Al-terminated γ-TiAl(110) surface with adsorbed Al(CH3CH(CH2)CH3)I2 by rev-vdW-DF2 (remark: this method missed its lab check; some starts fell apart, so it may be short-lived) → adsorption energy E_ads (negative = bound) -1.98 eV, ΔEf [Al(s), CH4(g), HI(g), H2(g) reference] -1.38 eV
reduced-density amorphous InGaZnO4 (ρ = 5.53 g cm⁻³), Ga atom (bonded to 4 O; 3.61 Å from the defect) at an O vacancy (charge +2; the missing O was bonded to 1 Ga and 3 Zn; nearest metals Ga at 2.3 Å, Zn at 2.6 Å, Zn at 3.1 Å, Zn at 3.5 Å and Ga at 3.6 Å) by DFT (r2SCAN) (remark: such values missed their lab check; a learned potential made the glass) → ⁷¹Ga quadrupole coupling constant (C_Q) -22.3 MHz, electric field gradient asymmetry parameter 0.69
CH3CH(CH3)NC(CH3)NC(CH2)CH3(ads) → CH3CH(CH3)NC(CH3)NC(CH)CH3(ads) + H(ads) on CoSi(100) with mixed Co/Si termination by harmonic transition-state theory on rev-vdW-DF2 (remark: this method missed its lab check on barriers) → log10 k_fwd (s⁻¹) at 200 °C 1.4, log10 k_fwd (s⁻¹) at 300 °C 3.6, log10 k_fwd (s⁻¹) at 400 °C 5.1, log10 of the reverse rate coefficient in s⁻¹ per surface site at 300 °C, for unit coverages of the reacting species 12.3
production of OH⁻ plus GaO by dissociative attachment of a free electron to vapor-phase GaO(OH) by PBE0-D3(BJ)//ωB97X-D3(BJ) (remark: not checked against measurements) → 0 K thermochemical limit for the reaction 2.02 eV
ceria (CeO2) (Fm-3m), Ti on Ce's site, with the pure elements as reservoirs by r²SCAN with HSE06 band edges (remark: not checked against measurements) → ΔHf (EF = E_VBM + Eg/2) 2.87 eV, ground-state defect charge for EF − EV = Eg/2 0.00 e
the gas-phase ion-pair formation e⁻ + MeN=CH2 → CH3NCH⁺ + H⁻ + e⁻, parent molecule: N-methylmethanimine by B2GP-PLYP-D3(BJ)//ωB97X-D3(BJ) (remark: not checked against measurements) → 0 K thermochemical limit for the reaction 9.70 eV
O vacancy holding one H in amorphous Ga-Zn oxide (Ga:Zn = 1:1), mean over 4 sites with 1 Ga + 2 Zn around the site, Fermi level at the conduction band minimum, against ½O2 and ½H2 by hybrid DFT (HSE06) (remark: a learned potential made the glass; not checked against measurements; some of its traps are shallow in r2SCAN, and may ionise in a larger cell) → formation energy of the defect in the -1 charge state 3.94 eV
CH2N(ads) → HCN(ads) + H(ads) on RhAl(110) with mixed Al/Rh termination by rev-vdW-DF2 → TS C···H distance (bond cleavage) 1.55 angstrom, modulus of the imaginary harmonic frequency of the transition structure on a rigid slab 730 cm^-1, net Bader charge of the adsorbate at the transition state -0.95 e, zero-point vibrational energy correction to the forward reaction barrier -0.17 eV
Si–F bond-breaking reaction in the aqueous acid hydrolysis of Si(OH)F2-F by H3O⁺, 3 further explicit waters, etchant at 1 mol/L, associative path by PBE0-D3(BJ)/SMD//B3LYP-D4 (remark: this method missed its lab check; probably too high, as the hydronium must stay beside the bond) → Gibbs free energy of the product complex relative to the separated reactants at 25 °C 52.9 kJ/mol
rutile TiO2 with 2 Al_Ti and 1 V_O per 8-f.u. cell, lowest arrangement found, (101) film at -2% biaxial strain, space group P1 by r²SCAN+rVV10 (remark: not checked against measurements) → effective number of nearest neighbors around Ti 5.4, largest Ti displacement magnitude u_max from ideal positions 0.42 angstrom, largest O displacement magnitude u_max from ideal positions 0.28 angstrom
4H-carborundum (P6_3mc, No. 186), boron replacing silicon next to fluorine at an interstitial site, in its lowest form at each charge by DD-r²SCAN (remark: the pair may not be bound; its two charges lie on unlike sites or axes; not checked against measurements) → (2-/0) charge transition level above the VBM 2.29 eV, pressure derivative of the (0/-2) level position above the valence-band maximum -2 meV/GPa, ∂(E_CBM − ε(0/-2))/∂P 5 meV/GPa
monoclinic hafnium dioxide (P2_1/c, No. 14), ruthenium replacing hafnium, in its lowest form at each charge by hybrid DFT (HSE06) (remark: not checked against measurements) → (0/+) charge transition level above the VBM 1.78 eV, pressure derivative of the (+1/0) level position above the valence-band maximum 1 meV/GPa, ∂(E_CBM − ε(+1/0))/∂P -1 meV/GPa